Computed values

Calculations on the reaction O-H* + SiMe2(nBu)(NMe2) → O-SiMe2(nBu)* + HNMe2 (SiMe2(nBu)(NMe2) = butyl(dimethylamino)dimethylsilane) on OH-terminated amorphous Al2O3 (7.2 OH nm⁻²) (2.22 nm² supercell) with r2SCAN+rVV10 (remark: one patch of a glass that a learned potential made; the slab has a lower form) yield a dTS(H–N) of the bond formed in the reaction of 1.03 angstrom, a dTS(Si–O) of the bond formed in the reaction of 1.84 angstrom, an O–H separation at the saddle point for the bond that breaks of 2.31 angstrom, a Si–N separation at the saddle point for the bond that breaks of 2.16 angstrom, a lower limit on the imaginary-mode wavenumber at the TS of 55 1/cm and a ZPE contribution to the energy of the transition state measured from the separated reactants of 0.17 eV.

With r2SCAN+rVV10, we obtain for the reaction NH2* + BuCCH → C6H9* + NH3 (BuCCH = 1-hexyne) on amorphous Si3N4 with 4.3 NH2 and 4.3 NH per nm² (1.16 nm² cell) (remark: one patch of a glass that a learned potential made; the slab has a lower form) a dTS(H–N) of the bond formed in the reaction of 1.04 angstrom, a dTS(Si–C) of the bond formed in the reaction of 2.68 angstrom, a C–H separation at the saddle point for the bond that breaks of 1.97 angstrom and a lower limit on the imaginary-mode wavenumber at the TS of 215 1/cm.

Calculations on the reaction O-Hf(NMe2)3* + H2O → O-Hf(NMe2)2(OH)* + HNMe2 (co-reactant's ligand exchange; following O-H* + Hf(NMe2)4 → O-Hf(NMe2)3* + HNMe2; the grafted Hf is bonded to two O of the surface) on hydroxylated monoclinic HfO2(-111) with 2.3 terminal and 2.3 bridging OH/nm² (1.31 nm² surface cell) with r2SCAN+rVV10 yield a transition-state interatomic distance of the H–N bond made in the reaction of 1.45 angstrom, a transition-state interatomic distance of the Hf–O bond made in the reaction of 2.37 angstrom, a R(O-H) in the transition-state geometry, bond broken of 1.09 angstrom, a R(Hf-N) in the transition-state geometry, bond broken of 2.24 angstrom and a lower bound on ν‡ (imaginary mode, absolute value) of 259 1/cm.

With r2SCAN+rVV10, we obtain for the reaction O-H* + SiMe2(nBu)(NMe2) → O-SiMe2(nBu)* + HNMe2 (SiMe2(nBu)(NMe2) = butyl(dimethylamino)dimethylsilane) on SiOCH, modeled as methylated amorphous SiO2 with 2.8 Si-CH3 and 1.4 OH per nm² (1.45 nm² supercell) (remark: one patch of a glass that a learned potential made; the slab may have a lower form) a dTS(H–N) of the bond formed in the reaction of 1.04 angstrom, a dTS(Si–O) of the bond formed in the reaction of 2.36 angstrom, an O–H separation at the saddle point for the bond that breaks of 1.76 angstrom, a Si–N separation at the saddle point for the bond that breaks of 1.90 angstrom, a lower limit on the imaginary-mode wavenumber at the TS of 93 1/cm and a ZPE contribution to the energy of the transition state measured from the separated reactants of 0.14 eV.